DFT results

Li2ZnSiTe4 (space group I-4, no. 82) / HSE06 (remark: doubtful) / mean electron mass 0.76 electron masses
YZr2Rh4Zn (space group R-3m, no. 166) / MACE-MPA-0 (machine-learned potential) / volume 17.4 Å³ per atom
KInAs (space group C2/m, no. 12) / HSE06 / computed smallest direct gap 1.233 eV / hole mass (harmonic mean over directions) 0.735 m_e
Mn3SnGe2 (space group P6/mmm, no. 191) / r2SCAN / energy of formation -0.08 eV per atom